Calculated properties

* TiV2Se6, sheet: DFT-r2SCAN average DOS within approximately ±0.4 eV of the Fermi level 0.369 states/eV per atom, DOS spin polarization near EF 45.87 %, maximum local spin moment 1.240 μB